[DFT (r2SCAN)] rhombohedral Mg4Pd2AgAu (#166): reflectivity for light of wavelength 450 nm = 66 %, reflectivity for light of wavelength 550 nm = 61 %, reflectivity for light of wavelength 633 nm = 80 %, reflectivity for light of wavelength 650 nm = 83 %
[r²SCAN+U] CsKNpF6 (P-31c): cell volume per atom = 25 A^3/atom
[DFT (r2SCAN)] cubic LaAgZnAl (#216): plasma frequency ω_p = 5.46 eV, rms electron group velocity at E_F = 8.35 ×10⁵ m/s, product of resistivity and mean free path = 13.8 ×10⁻¹⁶ Ω m²
[DFT (r2SCAN)] orthorhombic CaMgB14 (#74): c-axis hole effective mass = 0.82 m0, m_h* along b = 1.0 m0, effective hole mass parallel to a = 2.4 m0
[r²SCAN+rVV10] tetragonal CaIn2Sb (#119): plasma frequency ω_p = 4.59 eV, rms electron group velocity at E_F = 7.47 ×10⁵ m/s, product of resistivity and mean free path = 18.3 ×10⁻¹⁶ Ω m², minimum plasma energy ħω_p = 4.30 eV, largest intraband plasma frequency = 5.10 eV, ρλ along the most favorable axis = 15.4 ×10⁻¹⁶ Ω m²
[DFT (r2SCAN)] orthorhombic YSc5Ni6 (#65): unscreened Drude plasma frequency ħω_p = 5.73 eV, lowest of the three principal unscreened plasma energies = 5.60 eV, lowest plasmon energy = 13.11 eV, localized surface plasmon resonance quality factor −ε_1/ε_2 at 633 nm = 0.14, percentage of solar radiation absorbed by an opaque slab = 41 %, luminous transmittance T_lum for a 10 nm thin film = 46 %
[DFT (r2SCAN)] AgZn2GaS4 (I-42m): distance to the convex hull = 10 meV per atom, cohesive energy = 3.36 eV/atom, density = 4.42 g/cm^3
[DFT (r2SCAN)] tetragonal LaB2C2 (#127): real dielectric function ε_1(633 nm) = 3.5, imaginary permittivity ε″ at 633 nm = 5.9
[hybrid DFT (HSE06)] orthorhombic Al2SiO4F2 (#62): calculated band gap = 8.1 eV
[DFT (r2SCAN)] tetragonal ordered ZrCuGe0.5Si0.5P (#115): elastic constant C11 = 280 GPa, elastic constant C12 = 77.6 GPa, elastic constant C13 = 86.9 GPa, elastic constant C33 = 220 GPa, elastic constant C44 = 91.3 GPa, elastic constant C66 = 112 GPa
[DFT (r2SCAN)] tetragonal Ca2Pd4P3 (#119): shear elastic modulus = 37.6 GPa, E = 101 GPa, Poisson's ratio = 0.35, density = 6.17 g/cm^3, bulk modulus = 114 GPa, elastic anisotropy (universal index) = 0.19
[r²SCAN+U+rVV10] TlMo2O2Cl7 (Pmmn): mean Bader atomic volume of thallium = 30.2 Å^3, mean Bader atomic volume of molybdenum = 11.5 Å^3, mean Bader atomic volume of oxygen = 16.4 Å^3, mean Bader atomic volume of chlorine = 28.4 Å^3
[r²SCAN+U] monoclinic Ca3LaMn4O12 (#6): La 5d orbital occupancy per atom = 1.2, DOS-weighted average of E − E_F over occupied La 5d states = -3.92 eV, La 4f orbital occupancy per atom = 0.2, DOS-weighted average of E − E_F over occupied La 4f states = -2.86 eV, Mn 3d orbital occupancy per atom = 4.8, DOS-weighted average of E − E_F over occupied Mn 3d states = -4.74 eV
[r²SCAN+rVV10] orthorhombic ordered Rb0.5Na0.5CuI2 (#23): distance to the convex hull = 89 meV per atom, cohesive energy = 2.81 eV/atom, density = 4.21 g/cm^3, formation enthalpy with spin-orbit coupling = -0.790 eV/atom
[DFT (r2SCAN)] monoclinic Sr3Au4Al2 (#12): bulk modulus B = 52 GPa
[r²SCAN+rVV10] tetragonal TeSe (#139): shear elastic modulus = 19.0 GPa, E = 51.8 GPa, Poisson's ratio = 0.36, density = 6.30 g/cm^3, bulk modulus = 59.4 GPa, elastic anisotropy (universal index) = 6.4